Calculated properties

Crystal & System & Functional & Remark & Result \\
\hline
initially bare a-HfO$_2$ with 7.5 HBr adsorbed per nm² & reaction HBr(g) → HBr(surface, split or whole), surface unit cell of 1.20 nm² & rev-vdW-DF2//r2SCAN+rVV10 & not checked against measurements; a rebuilt layer, which a real surface needn't reach; one patch of a glass that a learned potential made & mean energy of reaction for building up this coverage from zero -1.17 eV; average ΔE of reaction over the coverage range from 5.0 per nm² to the present coverage -0.69 eV \\
gas-phase dissociation ZrCl(NMe2)2 → Zr(NMe2)2 + Cl & - & ωB97M-V//ωB97X-D3(BJ) & not checked against measurements; a ground state's spin is unsure; spin-contaminated & energy required to break the bond at T = 0 K 5.46 eV \\
aqueous cleavage of the Si-N bond of Si(OSi(OH)3)(OH)2-NHSiH3 (a cluster model of nitride with silica on it) by HF with H3O⁺ & reactants plus 3 explicit H2O, preformed etchant complex conc. 1 M, associative mechanism & ωB97M-V/SMD//B3LYP-D4 & this method missed its lab check; ωB97M-V's Si-N barriers are far below those from measured etch rates & activation free energy at 25 °C (largest rise from the reactants or any earlier minimum) 26.6 kJ mol⁻¹; log10 of the pseudo-first-order Eyring rate constant per bond in s⁻¹ at 25 °C and 1 mol/L preassociated etchant 8.1 \\
elementary step CH$_3$CH$_2$OH* + F* → CH$_3$CH$_2$O* + HF* on Rh(111) & - & harmonic transition-state theory on RPBE//rev-vdW-DF2 & - & base-10 logarithm of the per-site reverse rate constant in s⁻¹ at 300 °C and unit coverages 10.1 \\
reaction of [Cr(H$_2$O)$_6$]³⁺ with C$_6$H$_4$N$_3$⁻ in water to give [Cr(C$_6$H$_5$N$_3$)(OH)(H$_2$O)$_4$]²⁺ and H$_2$O & ligand, in any protonation state: benzotriazole & PBE0-D3(BJ)/SMD//B3LYP-D4 with no outer waters & the same calculation in ωB97M-V/SMD missed its lab check; the method's mean absolute error on like measurements is 8.8 log units & log10 of the stability constant at 25 °C 18.6 \\
(100)-oriented TiO$_2$/SnO$_2$ superlattice in the rutile structure & 5/1 cation-plane sequence, zero-stress P2 structure, undistorted rutile reference frame & PBEsol & not checked against measurements; the rutile cell can't hold a distortion that may lower it; functionals disagree on whether it's polar; undoped rutile TiO2 comes out much too soft & average a-axis polar displacement of titanium atoms 0.000 Å; mean Ti polar displacement along the b axis 0.000 Å; c component of the average Ti polar displacement 0.081 Å \\
gaseous Mo(allyl)(CO)2 & name: (allyl)dicarbonylmolybdenum & B2GP-PLYP-D3(BJ)//ωB97X-D3(BJ) & a ground state's spin is unsure & quartet–doublet electronic energy gap (E$_Q$ − E$_D$) 0.36 eV \\
Si(100)-(2×1), with one H on each dimer atom & Hf atom (in C3H9HfO3; bonded to 3 O, and to Si of the surface) of the adsorbed product of the step Si-H* + Hf(OMe)4 → Si-Hf(OMe)3* + MeOH, coverage 0.85 per nm² & PBEsol ΔSCF on r2SCAN+rVV10 geometries & its lab check passed, but had no case like this; its calibration, in a metal, may not carry over; the product may have lower forms; less sure, as electrons probably drifted into a level that the hole pulls down; less sure for a transition metal in a compound & Hf 4f7/2 core ionization energy (relative to the vacuum level of the surface with no adsorbate, calibrated using one experimental peak) 20.56 eV \\